Simulation summary

When Mo₂O₃S₃ (space group No. 12) (at 7.5 GPa) is calculated with LDA, the DOS within ~0.2 eV of E_F is 0.335 states/eV per atom.